Computed values

| crystal | symmetry | functional | remark | formation enthalpy [eV atom⁻¹] |
|---|---|---|---|---|
| CoNi$_{2}$Ag | R$\bar{3}$m, rhombohedral | HSE06 | doubtful: the cells may be in different spin or electronic states, so their differences needn't come from the stated change | 0.08 |
| NiPt3 | Pmmm | GGA-PBEsol | - | -0.02 |
| NiAgCu$_{3}$ | Imm2, orthorhombic | MS1 | doubtful: it includes the strain energy of another functional's geometry | 0.11 |
| BaCu$_{2}$Si | Pmmn, orthorhombic | mBEEF | - | -0.26 |
| YCuAs | P63/mmc | r²SCAN | - | -1.02 |
| Ir2AgZn3 | Cmmm | optB86b-vdW | doubtful: it includes the strain energy of another functional's geometry | -0.14 |
| Cs$_{2}$RbAlF$_{6}$ | Fm$\bar{3}$m, cubic | vdW-DF | - | -3.57 |
| Hg$_{3}$Te$_{2}$F$_{2}$ | I2$_{1}$3, cubic | SevenNet-l3i5 (machine-learned potential) | - | -0.77 |